Computed values

Formula; System; Theory; Arsenic-75 quadrupolar coupling constant CQ [MHz]; Quadrupolar asymmetry parameter ηQ; net unpaired spin inside the atomic Voronoi polyhedron [electrons]; s-orbital spin population in the atom's PAW sphere [electrons]; Integrated p spin density inside the atomic PAW sphere [electrons]
zinc blende AsGa; W interstitial defect (W_{i}), charge +1, spin 1/2, about C3v symmetry, nucleus: As with 4 Ga at 2.37 to 2.46 Å, 5.11 Å from the atom with the most spin; HSE06 hybrid DFT; 45.1; 0.00; 0.031; 0.003; 0.018